Simulation summary

| formula | space group | case | functional | remark | result |
|---|---|---|---|---|---|
| hydroxylated bixbyite In2O3(111), OH_br density = 3.4 nm⁻² (br = bridging) | - | reaction O-InMe2* + OH → O-InMe(OH)* + Me (ligand's substitution by a radical; following O-H* + InMe3 → O-InMe2* + CH4; the grafted In is bonded to one O and one OH of the surface), surface cell area 1.78 nm² | r²SCAN+rVV10 | other bonds change too | zero-point energy correction to the reaction energy from the separated reactants to the separated products -0.06 eV |
| Si–Ge bond cleavage in SiH(GeH3)(OH)-GeH3 (a cluster model of SiGe) by NH2O⁻ in aqueous solution | - | 3 extra explicit H2O, [etchant] = 1 M, associative pathway | LC-ωPBE-D3(BJ)/SMD//B3LYP-D4 | this method missed its lab check | Gibbs energy change ΔG for forming the prereaction complex from the separated reactants at 25 °C -23.6 kJ mol⁻¹; ΔG at 25 °C from the separated reactants to the first transition state (Si–O bond formation with hydrogen transfer) 16.7 kJ mol⁻¹; ΔG of the first intermediate (adduct) vs. separated reactants at 25 °C -0.8 kJ mol⁻¹; Gibbs energy at 25 °C of the second transition state, where the silicon–germanium bond breaks, referenced to infinitely separated reactants 10.9 kJ mol⁻¹; free energy of intermediate 2, with the bond cleaved and a new group on the centre, relative to the isolated reactants at 25 °C -5.5 kJ mol⁻¹; Gibbs energy ΔG of transition state 3 (hydrogen transfer step) with respect to infinitely separated reactants at 25 °C -0.6 kJ mol⁻¹ |
| NTi | Fm-3m | ordered substitutional alloy with Fe occupying 1/8 of the Ti sites, neutral Ti7FeN8 cell of symmetry Fm-3m, in tension along [100], other stresses relaxed | RPBE | - | tensile stress (true) at 15% extension 26.3 GPa; tensile stress (true) at 17.5% extension 25.7 GPa |
| non-crystalline In-Ga oxide of metal composition In:Ga = 1:1 | - | O atom (bonded to 3 In and 1 Ga; 3.07 Å from the defect) at an O vacancy (charge +2; the missing O was bonded to 1 In and 2 Ga; nearest metals Ga at 1.9 Å, Ga at 2.1 Å, In at 2.4 Å, In at 3.4 Å and In at 3.6 Å) | r²SCAN | such values missed their lab check; a learned potential made the glass; the sign means little, as η is near 1 | ¹⁷O QCC (C_Q) -2.55 MHz; electric-field-gradient (EFG) asymmetry η 0.98 |
| gas-phase dissociation Se(OH)(OtBu) → Se(OH) + OtBu | - | - | r²SCAN-D4//ωB97X-D3(BJ) | not checked against measurements | dissociation energy at 0 K 2.37 eV |
| non-crystalline In-Ga oxide of metal composition In:Ga = 1:2 | - | O atom (bonded to 2 In and 1 Ga; 2.89 Å from the defect) at an O vacancy holding two H (charge +2; as one H on metal and a hydroxyl; the missing O was bonded to 3 Ga; nearest metals Ga at 1.8 Å, Ga at 2.3 Å, Ga at 2.7 Å, Ga at 3.0 Å and Ga at 3.0 Å) | r²SCAN | such values missed their lab check; a learned potential made the glass; the sign means little, as η is near 1 | ¹⁷O QCC (C_Q) 4.56 MHz; electric-field-gradient (EFG) asymmetry η 0.93 |
| cubic Cu | Fm-3m | substitutional Ag-P pair (both on Cu sites), separated by 2.68 Å, their lattice sites by 2.53 Å, 4 host atoms adjacent to both, 108-site supercell | r²SCAN | - | minimum P-Cu distance 2.41 Å; distance of the phosphorus atom from its nominal lattice position 0.16 Å |
| H2 on NH/Rh(111) at a precoverage of 7.9 NH/nm² | - | 1.01 nm² surface supercell | optB88-vdW//rev-vdW-DF2 | the same calculation in rev-vdW-DF2 missed its lab check on clean surfaces | chemisorption or physisorption energy (negative if bound) -0.12 eV |
| non-crystalline HfO2 carrying 6.7 OH per nm² of surface | - | surface Hf atom (bonded to 6 O, and to Se of the adsorbate; 3.3 Å below the adsorbate-free surface's top heavy atom) beside intact adsorbed H2Se, adsorbed at a surface density of 0.84 × 10¹⁴ per cm² | r²SCAN+rVV10 | one small patch, and a learned potential made the glass | Hf-O bond length (min) 1.98 Å; largest bonded Hf–O distance 2.26 Å; interatomic distance of the Hf-Se bond (substrate to adsorbate) 3.19 Å |
| amorphous In-Ga-Zn-O (In:Ga:Zn = 2:3:1) | - | O atom (neighbours Ga at 1.90 Å (which has 5 O), Ga at 2.01 Å (5 O), In at 2.17 Å (6 O), Ga at 2.19 Å (5 O); 2.4 Å from the defect) at an O vacancy (charge +2; the missing O was bonded to 1 In and 2 Ga; nearest metals In at 2.1 Å, Ga at 2.3 Å, Ga at 2.5 Å, Ga at 2.6 Å and Ga at 3.5 Å), broadening = 1 eV, energy calibrated to expt. ZnO peak | LAK with a full core hole on r²SCAN geometries | not checked against measurements; a learned potential made the glass | O K-edge absorption cross section at the 1st of 2 peaks 1.33 Mb; O K-edge absorption cross section at the 2nd of 2 peaks 0.84 Mb |
| beta-Ga2O3 | C2/m | Be on Ga's site next to Ge on Ga's site, charge +1, spin 1/2, on the Ga site with 4 O at a mean 1.84 Å and the Ga site with 4 O at a mean 1.84 Å, about C1 symmetry, nucleus: O with 1 Be at 1.90 Å and 2 Ga at 2.09 to 2.12 Å, with the most spin | r²SCAN on HSE06 geometries | - | nuclear quadrupole coupling constant of ¹⁷O -12.6 MHz; ∫(ρ↑ − ρ↓) dV over the atom's Voronoi cell 0.840 electrons |
| hydroxylated α-Al2O3(1-102) with surface densities of 4.1 nm⁻² terminal OH and 4.1 nm⁻² bridging OH | - | etch step *Al + *OH + HF(g) + HF(g) → *Al-F + HF(g) + H2O(g) (HF turning OH into H2O, with a second HF as the proton's relay), 1.22 nm² supercell | r²SCAN+rVV10 | the saddle covers only a later part of the step | zero-point correction to the activation barrier (from the start of the path) -0.03 eV; change in zero-point energy from the separated reactants to the transition state 0.19 eV |